First-principles data

HSE06 (partly with r²SCAN force constants) + T-matrix and Boltzmann transport gives Nb substituting for In (Nb_{In}) in indium gallium zinc oxide (R3m) (ordered model, q = +2, n_def = 1×10²⁰ cm⁻³, without phonon-carrier scattering) (remark: the same calculation in r2SCAN missed its lab check on dopants that give free carriers; the defect's scattering is probably a little low; the change in the bonds probably reaches beyond the atoms calculated; the real, disordered material conducts heat much less well) a mode-averaged phonon-defect scattering rate at 1 THz with only the interatomic force constants (IFCs) perturbed of 0.40 ns⁻¹, a mode-averaged phonon-defect scattering rate at 1.5 THz with only the interatomic force constants (IFCs) perturbed of 3.3 ns⁻¹ and a mode-averaged phonon-defect scattering rate at 2 THz with only the interatomic force constants (IFCs) perturbed of 62 ns⁻¹.